{"compound": "GeSi2O6", "space_group": "Pnma", "system": "(100) surface, against: GaAs", "method": "band alignment (HSE06, as a correction to r2SCAN+rVV10)", "barrier for electrons from GaAs by HSE06 at the most stable face [eV]": 0.25, "barrier for holes from GaAs by HSE06 at the most stable face [eV]": 4.33, "limiting barrier from GaAs by HSE06 [eV]": 0.25}
{"compound": "(001)-oriented monoclinic BaSrCdMoO6 surface", "space_group": "P2_1, No. 4", "system": "against: GaAs", "method": "band alignment (HSE06, as a correction to r2SCAN+rVV10)", "remark": "from the mean of two faces 2.3 eV apart; about 1.6 eV less on a face of like energy", "barrier for electrons from GaAs by HSE06 at the most stable face [eV]": 1.73}
{"compound": "(010)-oriented orthorhombic GaOCl surface", "space_group": "Pca2_1, No. 29", "system": "against: GaAs", "method": "band alignment (HSE06, as a correction to r2SCAN+rVV10)", "barrier for electrons from GaAs by HSE06 at the most stable face [eV]": -0.97, "barrier for holes from GaAs by HSE06 at the most stable face [eV]": 3.70, "limiting barrier from GaAs by HSE06 [eV]": -0.97}
{"compound": "GaOF", "space_group": "Pnma", "system": "(010) surface, against: GaAs", "method": "band alignment (HSE06, as a correction to r2SCAN+rVV10)", "barrier for electrons from GaAs by HSE06 at the most stable face [eV]": -0.68, "barrier for holes from GaAs by HSE06 at the most stable face [eV]": 3.96, "limiting barrier from GaAs by HSE06 [eV]": -0.68}